three-reactant thermal ALD of ruthenium on the Ru(0001) facet, with a Ru(CO)$_5$ dose, then an O$_2$ dose, then a H$_2$ dose, doses: 10 Pa for 2 s then 100 Pa for 10 s then 100 Pa for 10 s, with 5 s purges | a mean-field microkinetic model on RPBE//rev-vdW-DF2 (worse than guessing on published processes) (remark: this model missed its lab check; the model has no sink for the precursor's carbon, so any that stays limits growth; unlimited, CVD-like growth from an endless supply of gas) | net growth per cycle (GPC) of Ru at 100 °C: 770 atoms/nm² | net growth per cycle (GPC) of Ru at 200 °C: 130000 atoms/nm² | net growth per cycle (GPC) of Ru at 300 °C: 140000 atoms/nm² | net growth per cycle (GPC) of Ru at 400 °C: 130000 atoms/nm²
clean amorphous InGaZnO$_4$ surface, reaction GaMe3 → GaMe2* + Me* (dissociative adsorption), 1.16 nm² supercell | r2SCAN+rVV10 (remark: one patch of a glass that a learned potential made) | vacuum-referenced highest occupied level of the unreacted slab: -7.24 eV | energy of the slab's lowest unoccupied state relative to the vacuum level before reaction: -5.32 eV | change in the cell's outward dipole (with the products adsorbed, from the surface before the step): 0.27 e Å
hexagonal lanthanum oxide, complex of a native oxygen interstitial and an interstitial hydrogen atom, charge 0, spin 1/2, about Cs symmetry, nucleus: La with 7 O at 2.30 to 3.00 Å and 1 H at 2.70 Å, 2.54 Å from the atom with the most spin, mean of 2 alike | PBEsol on HSE06 geometries (remark: this charge is never the stable one) | spin density integrated over the atom's Voronoi cell: -0.006 electrons
In-Ta co-doped Pbcn Hf$_{0.5}$Zr$_{0.5}$O$_2$ (12.5 cat.% In, 12.5 cat.% Ta), σ = 0, single SQS configuration, Hf$_{12}$Zr$_{12}$In$_4$Ta$_4$O$_{64}$ | r2SCAN+rVV10 (remark: not checked against measurements) | min(a$_{pc}$, b$_{pc}$, c$_{pc}$): 4.916 angstrom | median of the three pseudocubic lattice parameters: 5.206 angstrom | long-axis lattice parameter of the pseudocubic cell: 5.717 angstrom
the aqueous cleavage of the Si-O bond of Si(OH)3-OSi(OH)3 (a cluster model of SiO2) by water (helped by F⁻), 3 further explicit waters, etchant at 1 mol/L, associative path | ωB97M-V/C-PCM//B3LYP-D4 (remark: this method missed its lab check; in ωB97M-V/SMD it lies below a neighboring minimum, so is no barrier from that side) | G$_{rel}$ of the Si–O bond-forming, H-transfer transition state TS1 (25 °C, zero at separated reactants): 51.7 kJ/mol
antimony-doped Hf$_{0.5}$Zr$_{0.5}$O$_2$ in the polar Pca2_1 phase, Sb on 12.5% of cation sites with compensating V_O on 3.12% of O sites, at zero stress, single quasirandom Hf$_{14}$Zr$_{14}$Sb$_4$O$_{62}$ supercell without domain walls, tensor axes: 1 long axis, 3 along P (P = 0 in fluorite) | DFT-HSE06 (remark: not checked against measurements; functionals disagree widely) | d$_{33,f}$ with in-plane substrate clamping, along c: -12.58 pm/V
gas-phase reaction MgCp(SiH3) → MgCp + SiH3 | PBE0-D3(BJ) (remark: not checked against measurements) | bond dissociation energy at 298 K (as an enthalpy): 249.5 kJ/mol | entropy of reaction, ΔS$_{rxn}$ (T = 298 K, P = 1 bar): 153 J/(mol K)
monoclinic hafnium oxide [P2$_1$/c, no. 14], interstitial molybdenum atom, spin state with total moment 1 μB for defect charge +5 and 2 μB for defect charge +4 | DFT-HSE06 (remark: the spin is unsure; an unsure charge correction; such values missed their lab check) | Franck–Condon relaxation energy in charge state +5 after a vertical transition from charge state +4: 0.95 eV | Huang–Rhys S of the final charge state +5 after a vertical transition at the geometry of charge state +4: 21 | accepting-mode phonon energy ħΩ for charge state +5, along the +5/+4 configuration coordinate: 39 meV | Franck–Condon relaxation energy in charge state +4 after a vertical transition from charge state +5: 0.97 eV | Huang–Rhys S of the final charge state +4 after a vertical transition at the geometry of charge state +5: 22 | accepting-mode phonon energy ħΩ for charge state +4, along the +5/+4 configuration coordinate: 38 meV
a-In-Zn-O (cation ratio In:Zn = 5:1), O atom (bonded to 4 In at 2.13 to 2.29 Å), pristine, quenched model 2 | HSE06 on r2SCAN geometries (remark: such values missed their lab check; a learned potential made the glass; the sign means little, as η is near 1) | ¹⁷O quadrupole coupling C_Q (eQV_zz/h): 1.58 MHz
gas-phase reaction Al(N(CH3)2)2(CH3O) → AlH(N(CH3)2)2 + HCHO | RPBE//PBE0-D3(BJ) (remark: the same calculation in ωB97M-V missed its lab check on main-group barriers) | single-step activation enthalpy at 298 K: 186.5 kJ/mol
Cl-Si(100) surface (2×1, 1 Cl on each dimer atom), etch step (*Si)2(*SiCl)SiCl + H2O(g) → (*Si)2(*SiCl)Si(OH) + HCl(g) (H2O replacing Cl), 1.18 nm² surface cell | rev-vdW-DF2//r2SCAN+rVV10 (remark: not checked against measurements) | E$_{ads}$ of the reactant (negative if bound): -0.34 eV | relative energy of the separated products (separated reactants = 0): 0.18 eV | E(adsorbed products) − E(separated reactants): 0.15 eV | desorption energy E$_{des}$ of the volatile product: 0.02 eV
reaction Ir(CH2CHCHCH2)(Cp)* + H* → Ir(CH2CHCHCH2)* + CpH* on Ir(111) | RPBE//rev-vdW-DF2 (remark: the path may rise further; only an estimate, as no saddle converged) | E$_{act}$ vs. separately adsorbed reactants: 1.43 eV
Ge(111) with a single hydrogen atom chemisorbed on each first-layer germanium atom, etch step (*Ge)GeI3 → *GeI + GeI2(g) (GeI2 leaving), 1.25 nm² surface cell | r2SCAN+rVV10 (remark: this method missed its lab check on desorption) | reaction energy for infinitely separated products: 0.96 eV | desorption energy E$_{des}$ of the volatile product: 0.62 eV
Si-N bond breaking by acid hydrolysis (H$_3$O⁺ in water, Si3N4 cluster model Si(NH$_2$)$_2$F-NHSiH$_3$), 3 additional explicit water molecules, 1 M etchant, associative mechanism | LC-ωPBE-D3(BJ)/SMD//B3LYP-D4 (remark: this method missed its lab check; the change with temperature is unreliable; probably overstates the barrier, as another protonated group would leave first; ωB97M-V's Si-N barriers are far below those from measured etch rates) | per-bond log10 TST rate (rate in s⁻¹) for 1 M etchant at T = 80 °C: 8.3 | per-bond log10 TST rate (rate in s⁻¹) for 1 M etchant at T = 160 °C: 8.1
gaseous AlEt3(C2H4) | PBE0-D3(BJ) | shortest Al-C bond in the coordination sphere of the central atom: 1.986 angstrom | maximum Al-C distance between the central atom and its ligands: 2.609 angstrom | partial charge on the central Al from IAO population analysis: 1.04 e | QTAIM atomic charge q(Al) at the central atom: 2.29 e
addition reaction WO2Cl2 + BH3 → WH(O)(BH2O)Cl2 in the gas phase | transition-state theory with Eckart tunneling on PBE0-D3(BJ)//ωB97X-D3(BJ) (remark: not checked against measurements; in ωB97M-V at 300 °C it's limited by collisions, so only an upper bound; overstated, as the saddle lies below the reactants; may be far slower at low pressure) | log₁₀ of the rate coefficient in cm³ molecule⁻¹ s⁻¹ at 100 °C in the high-pressure limit: -9.2 | log₁₀ of the rate coefficient in cm³ molecule⁻¹ s⁻¹ at 200 °C in the high-pressure limit: -9.2 | log₁₀ of the rate coefficient in cm³ molecule⁻¹ s⁻¹ at 300 °C in the high-pressure limit: -9.1 | log₁₀ of the rate coefficient in cm³ molecule⁻¹ s⁻¹ at 400 °C in the high-pressure limit: -9.1
gas-phase reaction Ge(EtCp)2 → Ge(EtCp) + EtCp | ωB97M-V//PBE0-D3(BJ) (remark: not checked against measurements) | bond dissociation energy at 298 K (as an enthalpy): 263.4 kJ/mol | reaction Gibbs free energy at 298 K and 1 bar: 202 kJ/mol | reaction Gibbs free energy at 500 K and 1 bar: 157 kJ/mol | reaction Gibbs free energy at 700 K and 1 bar: 113 kJ/mol
Ta2Si [I4/mcm], 0.2 at.% excess Si | RPBE + dilute-defect thermodynamics (remark: the same calculation in r2SCAN missed its lab check on diffusion in compounds; a lower path may exist) | effective activation energy for Si-vacancy-mediated diffusion in the basal plane at 300 °C (formation + migration): 10.47 eV | Q$_{eff}$ ⊥ c (300 °C, Si antisite-vacancy pair, formation + migration): 4.47 eV | Q$_{eff}$ ⊥ c (300 °C, Ta antisite-vacancy pair, formation + migration): 14.83 eV | in-plane (basal) effective diffusion activation energy for interstitial Si at 300 °C, sum of formation and migration energies: 5.42 eV
vitreous Al$_3$O$_3$N, one He atom, at the transition state in one cell's bottleneck window, ringed by 5 aluminum, 1 nitrogen and 4 oxygen atoms, centered 1.67 Å from the nearest atom of the unperturbed matrix, closest approach 1.93 Å between helium and oxygen | r2SCAN+rVV10 (remark: a learned potential made the glass) | highest harmonic vibrational wavenumber of the guest in the rigid glass: 930 cm⁻¹ | 2nd highest harmonic vibrational wavenumber of the guest in the rigid glass: 530 cm⁻¹
gas-phase electron-impact dissociative ionization RuCl(CO) + e⁻ → Cl⁺ + Ru(CO) + 2e⁻ | CCSD(T)//ωB97X-D3(BJ) (remark: not checked against measurements; a ground state's spin is unsure) | thermochemical threshold E$_{th}$(0 K): 16.53 eV
Pd-doped Cu Σ5 (210)[001] symmetric tilt grain boundary (fcc), one impurity atom per 0.86 nm² | DFT-PBEsol (remark: only its sign in r2SCAN was checked against measurements) | free-surface minus interface segregation energy per solute atom (Rice-Wang, negative = embrittling), with the solute at its as-cleaved surface site: 0.36 eV
aqueous cleavage of the Si-O bond of Si(CH3)3-OSi(OH)3 (a cluster model of a silylated oxide or low-k film) by acetic acid, 3 additional explicit water molecules, 1 M etchant, associative mechanism | PBE0-D3(BJ)/SMD//B3LYP-D4 (remark: this method missed its lab check) | Gibbs energy of activation at 25 °C taken as the largest increase from the reactants or any preceding minimum: 121.5 kJ/mol | per-bond log10 TST rate (rate in s⁻¹) for 1 M etchant at T = 25 °C: -8.5
gaseous SiCl3CH2SiCl2 | ωB97M-V//ωB97X-D3(BJ) (remark: not checked against measurements) | electron affinity (adiabatic): 2.83 eV
gaseous Hf(CF3)(OMe)3, name: trimethoxo(trifluoromethyl)hafnium | ωB97M-V//ωB97X-D3(BJ) | root-mean-square radius of the orbital emptied on vertical ionisation: 1.7 angstrom